Calculated properties

1. cubic Ba₄Bi₃FeO₁₂ (Im3̄m, no. 229), neutral vacant oxygen site (next to 2 Bi), 40-atom cell: DFT-PBEsol average DOS within approximately ±0.4 eV of the Fermi level 0.120 states/eV per atom, largest atomic spin magnetic moment 3.194 Bohr magnetons
2. trigonal FeIr₂ (P3̄m1, no. 164), (112̄0) slab, 5.3 Å film: hybrid DFT (HSE06) computed energy band gap 0.0 eV
3. triclinic Pt₇Sc₃Si₄ (P1̄, no. 2), hafnium on the scandium site (16-fold site), 1 in 6: DFT (r2SCAN) average DOS within approximately ±0.4 eV of the Fermi level 0.447 states/eV per atom
4. anti-NiAs-type NNb, yttrium on the niobium site, 1 in 18: DFT (r2SCAN) length of lattice vector a 2.994 Å, lattice constant c 5.571 Å, avg. dopant–NN distance (6 neighbors) 2.316 Å, volume change per atom 1.475 %
5. LiSrP (P63/mmc): DFT-PBEsol volume per atom 22 Å3/atom
6. cubic MnTiVW (F4̄3m, no. 216), (110) slab, 6.4 Å film: hybrid DFT (HSE06) computed energy band gap 0.0 eV
7. RhNbO4 (P2/c), (001) surface, 12.8 Å film: BLYP CBM depth below vacuum 5.4 eV
8. Cd2HgSe2Te (Imm2), Bi substituting for Te, 1 in 5: DFT (r2SCAN) length of lattice vector a 4.481 Å, lattice parameter b 4.369 Å, lattice constant c 19.10 Å, avg. dopant–NN distance (4 neighbors) 2.826 Å, volume change per atom 0.356 %
9. AgCu8 (R-3), (10-11) surface, 15.1 Å film: DFT (r2SCAN) average DOS within approximately ±0.2 eV of the Fermi level 0.286 states/eV per atom
10. rhombohedral AuMg₂Zn₃ (R3̄m, no. 166), cadmium on the magnesium site, 1 in 8: DFT (r2SCAN) length of lattice vector a 5.148 Å, lattice constant c 13.02 Å, avg. dopant–NN distance (16 neighbors) 3.103 Å, volume change per atom 0.273 %
11. cubic Ca₂HgSn (Fm3̄m, no. 225), cadmium on the mercury site, 1 in 8: DFT-PBEsol computed HOMO-LUMO energy gap ΔEHL 0.000 eV
12. monoclinic Se₄TiZr (P2/m, no. 10): optPBE-vdW average DOS within approximately ±0.4 eV of the Fermi level 0.280 states/eV per atom